{"formula": "an O vacancy with added 2 H near the interface of amorphous Al2O3 on amorphous SiO2", "case": "0.5 Å into the amorphous SiO2 from interface 1", "xc": "DFT-HSE06", "remark": "one site in one model; a metastable level; the passivant doesn't stay bonded at the defect; a nearby site is lower; a lower state of another sort isn't counted; includes a wider rearrangement of the stack; this method missed its lab check", "Fermi level above the amorphous Al2O3 VBM at which charge states +2 and +1 have equal formation energy [eV]": 4.67}